DFT results

Calculations on interstitial fluorine atom at a pure-edge Lomer dislocation in silicon (space group Fd-3m) (Burgers vector 1/2⟨110⟩, line along ⟨110⟩, glide plane (001), core structure: 5/7 ring, one defect per 15.4 Å of line) with dielectric-dependent r²SCAN hybrid on r²SCAN geometries (remark: the same calculation in r2SCAN missed its lab check; the crystal between the cell's cores is strongly sheared) yield a defect–dislocation binding energy for q = +1, positive for attraction of 1.18 eV.

Calculations on acid hydrolysis of the Si–Cl bond in SiH3-Cl by aqueous H3O⁺ (associative pathway, 3 additional explicit waters, etchant concentration 1 mol/L) with LC-ωPBE-D3(BJ)/SMD//B3LYP-D4 (remark: this method missed its lab check; probably too high, as the hydronium must stay beside the bond) yield a Gibbs free energy barrier at 25 °C (largest rise from the reactants or any preceding minimum) of 66.7 kJ/mol and a common logarithm of the transition-state theory (TST) rate per bond per second in 1 molar etchant at 25 °C of 1.1.

Calculations on the reaction AlMe2(OiPr) → AlMe(OiPr)* + Me* (AlMe2(OiPr) = isopropoxodimethylaluminium) on bare Mo(110) (1.12 nm² cell) with RPBE//r²SCAN+rVV10 (remark: not checked against measurements) yield an energy of the adsorbed products relative to the separated reactants, with surface annealing of -1.32 eV.

Calculations on polar o-Hf0.5Zr0.5O2 with 3.12% of the cations replaced by Ce (stress-free, single Zr16Hf15CeO64 special quasirandom structure, collective polarization reversal through the nonpolar tetragonal intermediate) with DFT-r2SCAN (remark: not checked against measurements) yield a polarization switching barrier of 54.6 meV per formula unit, an E_reversed − E_initial (dopants fixed in place) of 0.2 meV per formula unit and a spontaneous polarisation along c, taken as half the switched charge of 50.7 μC/cm2.

With r²SCAN with spin–orbit coupling + Boltzmann transport with a constant mean free path, we obtain for Hf5CuSb3 (space group P63/mcm) (at the r2SCAN equilibrium geometry) (remark: the same calculation in r2SCAN missed its lab check; so anisotropic that a polycrystal's value can lie far from the mean) a 1/(e·abs(mean RH)) at 295 K of 0.971 ×10²² cm⁻³ and a μH(295 K) per nm of mean free path of 2.65 cm²/Vs.

Calculations on a freestanding 1.07 nm thick membrane with (0001) surface orientation, made of ruthenium (space group P63/mmc) (5-layer slab at 300 K, current in the [1-100] direction) with DFT-r2SCAN (remark: not checked against measurements) yield a ballistic conductance per unit width at E − EF = -0.2 eV of 22.0 G₀/nm, a ballistic conductance per unit width at E − EF = -0.1 eV of 23.3 G₀/nm, a ballistic conductance per unit width at E − EF = +0.1 eV of 24.8 G₀/nm and a ballistic conductance per unit width at E − EF = +0.2 eV of 24.6 G₀/nm.

Calculations on the B_Zr defect in HZO (space group P-1) (alloy with ordered site occupancies) with r²SCAN with HSE06 band edges + a polaron self-interaction correction (remark: such peaks were too low in GaN; this method missed its lab check on levels) yield an emission maximum assuming radiative electron capture by a center of charge 0 of 3.06 eV.

With DFT-PBEsol, we obtain for boron incorporated interstitially at a Σ = 5 symmetric tilt boundary ((210) boundary plane, [001] rotation axis) in NiAl with the CsCl structure (solute coverage 1.36 atoms/nm²) (remark: not checked against measurements) an energy of segregation from the same kind of site in bulk NiAl to the most stable site (negative if bound) of -3.13 eV.

Calculations on the gas-phase dissociation RuCp(allyl)⁻ → Ru(allyl)⁻ + Cp with ωB97M-V//ωB97X-D3(BJ) (remark: not checked against measurements; a ground state's spin is unsure; spin-contaminated; lacks the spin-orbit correction) yield an E_diss at 0 K of 4.70 eV.

With PBE0-D3(BJ)//ωB97X-D3(BJ), we obtain for the gas-phase dissociative ionization e⁻ + Sn(OH)(OiPr) → Sn(OH) + OiPr⁺ (rearranged) + 2 e⁻ (remark: not checked against measurements) a thermodynamic threshold energy at 0 K of 9.09 eV.

With optB88-vdW//r²SCAN+rVV10, we obtain for a full inhibitor layer of imidazole (bound by imidazole → C3H3N2* + ½ H2) on clean TiN(100) surface (surface cell area 1.78 nm², 3.9 molecules nm⁻²) (remark: r2SCAN+rVV10 missed its lab check on layers' densities and losses) a layer-averaged reaction energy per molecule of -1.08 eV and a ΔE for re-adding the most weakly bound molecule to the layer of -1.28 eV.

With LAK on r²SCAN geometries, we obtain for an O atom (bonded to 2 Ga and 1 Zn; 3.09 Å from the defect) at an O vacancy (charge +2; the missing O was bonded to 2 In and 1 Ga; nearest metals Ga at 2.0 Å, Ga at 2.4 Å, In at 2.4 Å, In at 3.0 Å and Ga at 3.0 Å) in amorphous In-Ga-Zn-O (In:Ga:Zn = 1:3:2) (remark: such values missed their lab check; a learned potential made the glass; includes a lasting rearrangement of the glass; the sign means little, as η is near 1) a nuclear quadrupole coupling constant C_Q of ¹⁷O of 5.02 MHz.

With r²SCAN molecular dynamics, we obtain for one impact of a neutral 35 eV Ar atom on m-HfO2(-111) fluorinated to 18.3 F atoms/nm² (incidence: normal, impact parameters: 1.14 Å (F, 1.0 Å above origin) and 1.30 Å (Hf, 0.5 Å below origin), slab temperature: 0 K, depth origin: topmost host atom, positive downward) (remark: one trajectory, not a mean) a slab kinetic energy at 188.7 fs of 12.58 eV and a slab kinetic energy at 272 fs of 9.35 eV.

With DFT-r2SCAN, we obtain for wurtzite AlN with Mg on 16.7% of the cation sites and Ta on 8.33% of the cation sites ((0001) film at +2% biaxial strain, one quasi-random Al36Mg8Ta4N48 cell) (remark: the same calculation in r2SCAN+rVV10 missed its lab check) a k_t² of 19.1 %.

With DFT-PBEsol, we obtain for interstitial Mg in zinc-blende BP (space group F-43m) (charge +2) (remark: from a small supercell, whose images affect the defect strongly) a d(Mg–B) for the 4 closest B atoms of 2.08 Å, a stretching force constant between magnesium and each of its 4 nearest boron atoms of 8.8 eV/Å², a d(Mg–P) for the 6 closest P atoms of 2.38 Å and a stretching force constant between magnesium and each of its 6 nearest phosphorus atoms of 7.0 eV/Å².

Calculations on the Ga_W defect in tungstenite (tungsten disulfide) (space group P63/mmc) with DD-RSH-CAM (remark: a lower state may be missing; this method missed its lab check) yield a trap level Et − Ev (−1/0) of 0.47 eV, a trap depth Ec − Et (−1/0) of 1.15 eV, a trap level Et − Ev (−2/−1) of 0.96 eV and a trap depth Ec − Et (−2/−1) of 0.66 eV.